First-principles data

According to LDA, the neutral aluminum vacancy (site 6 of 7) in ordered Ga<sub>0.125</sub>Al<sub>0.875</sub>N [#8] (32-atom cell) (remark: doubtful: the moment doesn't fit the electron count, so bands are partly filled on this k-mesh) has a computed maximum gap around the Fermi energy of 3.106 eV and a computed energy separation between the highest filled and lowest empty states of 0.000 eV.

According to r²SCAN+D3(BJ), a two-dimensional crystal of NbWS<sub>4</sub> [#8] (2 layers) has a mean nearest-neighbour distance of 2.417 Å, a z<sub>max</sub> − z<sub>min</sub> of the atomic positions of 9.185 Å and an average layer spacing d<sub>avg</sub> of 6.055 Å.

According to optB86b-vdW, the (110) facet of PtAgCuZn [#25] (11.2 Å film) has a N(E) within ~0.2 eV of E<sub>F</sub> of 0.383 states/eV per atom.

According to PBE, AuIn<sub>4</sub> [#68] has an a-axis lattice constant of 6.399 Å, a lattice constant b of 12.35 Å, a unit cell dimension c of 6.510 Å, a ρ of 8.470 g cm⁻³, a mean nearest-neighbour distance of 2.894 Å and a smallest interatomic separation of 2.894 Å.